monoclinic HfPbNa2Se4 (#10) was studied in r2SCAN, where its cell volume per atom equals 25.4 A^3/atom.